First-principles data

Q: What does r2SCAN meta-GGA give for heavily C-doped InAlP₂ (P-4m2) with 6.25% substitution on the In sublattice (6.8×10²⁰ cm⁻³) (long-range-ordered alloy, q = 0 dopant with periodic images, r2SCAN lattice of the undoped host, site point group m, no SOC) (remark: not checked against measurements; another form is close in energy, and other methods may prefer it)?
A: The calculated mean energy of the majority-spin C p level in the gap above the valence band edge is 0.36 eV, the calculated lower band edge of the majority-spin C p defect band within the gap, above EV is 0.30 eV, the calculated top of the majority-spin C p impurity band in the band gap, measured from the valence band maximum is 0.41 eV, the majority-spin C p gap-state occupancy is 100 % and the share on C of the majority-spin C p level in the gap is 30 %.